DFT results

DFT-PBEsol gives SnS-type SnGeSe$_{2}$ monolayer with upper Ge–Se and lower Sn–Se sublayers, uncharged 180° domain wall (starting geometry with the wall between two rows, 2 walls in 10 unit cells) (remark: not checked against measurements; the wall may be at a saddle, and functionals differ widely) a σ$_{DW}$ (negative if stripe domains are more stable) of 29.86 meV/Å, a wall width from the steepest gradient between rows of 6.7 Å and a maximum polar displacement between domain walls normalized to the single-domain value of 0.98.

PBEsol on r²SCAN geometries gives Nb migration by the vacancy mechanism in Mo3Al (Pm-3n) (on Mo's site, paired with a vacancy of Mo) (remark: not checked against measurements; an upper bound; activation energies built on it missed their lab check) a migration barrier in all three dimensions of 3.60 eV and a peak energy of the highest impurity–vacancy exchange step, measured from the most strongly bound impurity–vacancy pair of 3.46 eV.

DFT-r2SCAN predicts that antimony diffusing by the vacancy mechanism in cubic Mo (Im$\bar{3}$m, cubic) (occupying the Mo lattice site, associated with a missing Mo atom) has a net Bader charge of the Sb atom in the transition state of -0.49 e, a Sb magnetic moment at the saddle point of 0 μ_B, a transition-state relaxation volume of -2.0 Å3 and a minimum Sb-Mo distance at the transition state of 2.76 Å.

DFT-PBEsol predicts that the band of the Ru-Ti stretch of Ti bonded to three Cl and Ru (mixed with the Ti-Cl stretch of Cl bonded to two Ru and Ti; one mode per cell) at the reacting site after the step TiCl4 → TiCl3* + Cl* on Ru(0001) (clean) (A$_{cell}$ = 1.0 nm²) (remark: not checked against measurements; the product may have lower forms) has an absolute IR intensity A per cell (E-field perpendicular to the surface) of 0.1 km/mol.